CaMg₃SiN₄ (#88), manganese substituting for magnesium, site 16f at 0.02 0.09 0.06 by r2SCAN with HSE06 band edges => unpaired electrons (charge +3) 2, unpaired electrons (charge +2) 3, unpaired electrons (charge +1) 4, unpaired electrons (charge 0) 5, unpaired electrons (charge -1) 4
Ti₅TaC₄ (#12) by DFT (r2SCAN) => energy of formation -0.82 eV per atom
(0 1 0) Ba₃SnP₃ surface (#14), top layer Ba, then P, from the bulk band edges by r2SCAN+rVV10 => ionization potential 2.58 eV
LiMg2InSe4 (Pmn21), Zn on In's site, in the growth that favours it most by r2SCAN+rVV10 with HSE06 band edges (remark: further charges may be stable) => formation energy with Fermi level in mid gap 0.46 eV
rhombohedral perovskite LaAlO₃, lanthanum vacancy by hybrid DFT (HSE06) => transition level above valence band (-2/-3) 0.87 eV, transition level below conduction band (-2/-3) 4.57 eV
HgIn₄As₄Se (#160), oxygen substituting for arsenic, site 3a at 0 0 0.05, in the growth that favours it most by r2SCAN+rVV10 with HSE06 band edges => formation energy with Fermi level in mid gap 1.25 eV
Sr₄SbAsO (#107), strontium vacancy, site 4b at 0 0.5 0.16 by r2SCAN+rVV10 with HSE06 band edges (remark: further charges may be stable) => unpaired electrons (charge -1) 1, unpaired electrons (charge -2) 0.00
(-1 1 1) C₁₄H₂₀CuN₄O₁₂Zn surface (#2), top layer H, then H, O, H₂O₂, H and C₂H by r2SCAN+rVV10 => surface energy 0.21 J/m²
(1 0 0) BaPtGe surface (#198), top layer Pt, then Ba by DFT (r2SCAN) => outer atoms move out from slab middle (Pt) -0.52 Å
tetragonal Cu₂S, erbium substituting for copper by r2SCAN with HSE06 band edges (remark: further charges may be stable) => emission width at 300 K (hole capture at charge 0) 0.22 eV
In2S3 (R-3c), S on In's site by hybrid DFT (HSE06) (remark: further charges may be stable) => transition level above valence band (+1/-1) 1.31 eV, transition level below conduction band (+1/-1) 0.08 eV
ordered Hf₀.₅Zr₀.₅O₂ (#7), titanium substituting for hafnium adjacent to magnesium substituting for hafnium, an ordered alloy by hybrid DFT (HSE06) (remark: the host may rearrange around Mg_Hf–Ti_Hf(+1)) => transition level above valence band (+1/0) 0.78 eV, transition level below conduction band (+1/0) 4.81 eV
beta-V₃S, neutral vanadium vacancy, site 8h at 0.6 0.25 0, V-rich by DFT (r2SCAN) => defect formation energy 1.04 eV
La3Cu (Cmcm), (021) surface, ending in La over LaCu by DFT (r2SCAN) => outer atoms move out from slab middle (La) -0.38 Å
2H-WS2 (P63/mmc), S on W's site by r2SCAN+rVV10 with HSE06 band edges => zero phonon line (hole capture at charge -1) 0.86 eV, relaxation energy (hole capture at charge -1) 0.02 eV, emission peak if radiative (hole capture at charge -1) 0.84 eV, emission width at 300 K (hole capture at charge -1) 0.08 eV
(1 0 1) HfS₂ surface (#11), top layer S, then S and Hf by DFT (r2SCAN) => tensile surface stress averaged over directions 1.3 N/m
Al2Ge2O7 (P21/c), (001) surface, ending in half a plane of O over O, from the bulk band edges by DFT (r2SCAN) => electron affinity 4.67 eV
(10-17) Li₁₆Ta₂ON₈ surface (#148), top layer N (out of LiTaN₂), then Li, a half layer of Li, a half layer of Li, N, LiTaN (out of LiTaN₂) and 2 Li by DFT (r2SCAN) => surface energy 1.18 J/m²
NaLi₃SiO₄ (#88), iron substituting for lithium, site 16f at 0.0 0.39 0.32 by r2SCAN with HSE06 band edges => unpaired electrons (charge +2) 5, unpaired electrons (charge +1) 4, unpaired electrons (charge 0) 3, unpaired electrons (charge -1) 2
(1 0 0) rocksalt EuS surface, top layer EuS, then EuS by r2SCAN+rVV10 => moment within spheres of topmost atoms (Eu) 6.79 μB
Sb0.75Bi0.25 (R-3m), random alloy by r2SCAN+rVV10 => volume 32.0 Å³ per atom
Ca₃Ti₂O₇ (#36), titanium vacancy by hybrid DFT (HSE06) (remark: further charges may be stable) => transition level above valence band (+4/+2) 1.27 eV, transition level below conduction band (+4/+2) 2.79 eV, transition level above valence band (+2/0) 1.52 eV, transition level below conduction band (+2/0) 2.54 eV, transition level above valence band (0/-4) 1.70 eV, transition level below conduction band (0/-4) 2.36 eV
monoclinic HfO₂, silicon substituting for hafnium adjacent to sulfur substituting for oxygen by DFT (r2SCAN) (remark: some electrons of S_O–Si_Hf(-2) may be the host's own; a level of S_O–Si_Hf may be missing) => metastable transition level above valence band (-1/-2) 4.59 eV
4H-SiC, magnesium substituting for silicon adjacent to a carbon-on-silicon antisite defect by hybrid DFT (HSE06) => binding energy (positive if they attract) (C_Si(0) + Mg_Si(+1) → C_Si–Mg_Si(+1)) 0.46 eV, binding energy (positive if they attract) (C_Si(0) + Mg_Si(0) → C_Si–Mg_Si(0)) 0.46 eV, binding energy (positive if they attract) (C_Si(0) + Mg_Si(-1) → C_Si–Mg_Si(-1)) 0.45 eV, binding energy (positive if they attract) (C_Si(0) + Mg_Si(-2) → C_Si–Mg_Si(-2)) 0.07 eV